formula, symmetry, case, functional, remark, me* [m_0], expt.
gallium(III) telluride, "P6_1, #169", -, DFT-r2SCAN, doubtful, 0.80, "Ga2Te3 (α, cubic, F-43m): electron mass 0.39 m_e"
Ca4Mg2As2BiSb, "Cm, #8", -, DFT-PBEsol, -, 0.29, -
In2MgSiN4, "I-42m, #121", +2.4% (001) biaxial strain, LAK, -, 0.22, -
C6H8I2N2Ni, "P2/c, #13", -, DFT (LDA), -, 1.85, -
LiTaPtZn, F-43m, -, DFT (LDA), -, 0.31, -
Sn2CdZnO6, "R3, #146", -, DFT-r2SCAN, -, 0.20, -
Al2SeSCl2, "Pm, #6", -2.4% uniaxial deformation along [010], r²SCAN+D4, -, 0.47, -
Na2SiSe3, "Cmc2_1, #36", "+1% equibiaxial strain in (001), other strain components zero", DFT-r2SCAN, -, 0.34, -
ZrAl2O5, "Cmcm, #63", -, DFT-r2SCAN, -, 1.45, -
ScLuAl2O6, P-3m1, -, DFT-r2SCAN, doubtful, 0.42, -
Mg7CdS6Se2, "P3m1, #156", +2% (0001) biaxial strain, DFT-HSE06, -, 0.27, -
WTiK2N4, "I-4, #82", -, r²SCAN+SOC, -, 0.75, -
Sr2SI2, P-3m1, -, r²SCAN+D3(BJ), -, 0.59, -
Cd6S2SeTe3, "Cm, #8", -1% (001) biaxial strain, AM05, -, 0.07, -
C6H16O4P2, "P-1, #2", at 4 GPa, optPBE-vdW, -, 1.01, -
sodium antimonite, "C2/c, #15", -, DFT-HSE06, doubtful: it relaxed to a cell whose proportions differ from the given one's by over 8%, 0.45, -
CuK5Sb2, "R-3m, #166", -, DFT-r2SCAN, -, 0.22, -
15R-zinc sulfide, -, -0.75% uniaxial deformation along [0001], DFT-HSE06, -, 0.20, unstrained ZnS (phase not stated): electron mass 0.28 m_e (at Γ)
sinoite (disilicon dinitride oxide), -, -, TASK, -, 0.47, -
Bi12ZrO20, I23, -, DFT-r2SCAN, -, 0.53, -
ordered Ga0.875Al0.125N, "Cm, #8", at 8 GPa, DFT-PBEsol, -, 0.21, -
CSe2, Pbcn, at 6 GPa, SG4, -, 0.55, -
sulfur, "Pnnm, #58", at 6 GPa, rev-vdW-DF2, -, 0.39, -
Zn2CdMgTe4, "Amm2, #38", -, LAK, -, 0.13, -
C4H10S, P1, -, r²SCAN+D3(BJ), -, 1.07, -
In2GaN3, P-4m2, -, DFT-r2SCAN, -, 0.04, -
C30H18, "P2_1/c, #14", -, DFT (LDA), doubtful, 2.66, -
Mg4CdZnS6, P2/m, -, DFT-r2SCAN, -, 0.33, -
carbon ditelluride, "P4_2/mnm, #136", -, HLE16, -, 1.07, -
HgZnRb2F6, "Fm-3m, #225", -, DFT-HSE06, -, 0.45, -
magnesium gallate, "Pnma, #62", -, DFT-PBEsol, -, 0.26, -
MgHg2ZnTe4, P-4m2, -, DFT-HSE06, -, 0.08, -